{"compound": "Ta₂CuO₆", "space_group": "Cmmm, #65", "lab value": "Ta2CuO6 (phase not stated): band gap = 2.4 eV (approximate)", "method": "HSE06", "calculated electronic band gap [eV]": 2.91}
{"compound": "TaTi₃C₃", "space_group": "Cmcm, #63", "system": "-0.8% biaxial strain in the (010) plane", "method": "mBEEF", "calculated electronic band gap [eV]": 0.00}
{"compound": "rhombohedral Bi₂Se₃", "system": "+1% uniaxial strain along [11-20], other dimensions held", "lab value": "unstrained Bi2Se3 (tetradymite, R-3m): band gap = 0.27 eV (298 K)", "method": "r2SCAN+D3(BJ)", "calculated electronic band gap [eV]": 0.62}
{"compound": "Co2BC", "space_group": "P-6m2", "method": "r2SCAN", "calculated electronic band gap [eV]": 0.00}
{"compound": "InPt₇", "space_group": "Fm3̄m, #225", "method": "r2SCAN", "calculated electronic band gap [eV]": 0.00}
{"compound": "Cd3Pb4S3Se4", "space_group": "R3m", "method": "r2SCAN", "calculated electronic band gap [eV]": 0.74}
{"compound": "ZrBa₂GeO₆", "space_group": "I4/mmm, #139", "method": "r2SCAN", "calculated electronic band gap [eV]": 4.44}
{"compound": "ordered Mo₁.₅W₀.₅TiC₃", "space_group": "P3̄m1, #164", "method": "HSE06", "calculated electronic band gap [eV]": 0.00}
{"compound": "ordered In₀.₃₇₅Ga₀.₁₂₅Al₀.₅Sb₀.₁₂₅As₀.₈₇₅", "space_group": "Pm, #6", "method": "HSE06", "calculated electronic band gap [eV]": 0.78}
{"compound": "CrV₂S₄Se₂", "space_group": "P3m1, #156", "system": "+2.25% biaxial strain in the (0001) plane", "method": "LDA (VWN)", "calculated electronic band gap [eV]": 0.00}
{"compound": "BeCd₃S₄", "space_group": "R3̄m, #166", "method": "r2SCAN", "calculated electronic band gap [eV]": 0.74}
{"compound": "Heusler MnCo2Si", "space_group": "Fm-3m", "lab value": "band gap = 0 eV (full-Heusler, metallic, no gap)", "method": "PBEsol", "calculated electronic band gap [eV]": 0.00}